Formula	Space group	System	Method	Result
Bi2Te2S	-	sheet, +2% in-plane biaxial strain	PBE	mean NN distance 3.059 Å; vertical height h between the lowest and highest atoms 6.942 Å; shortest S nearest-neighbour distance 3.051 Å; distance from S to its farthest first-shell neighbor 3.051 Å
aluminium oxide	R3m, #160	[0001] axis strained uniaxially by -1.2%	PBEsol	softest optical mode frequency at q = 0 (negative if unstable) 231.4 cm^-1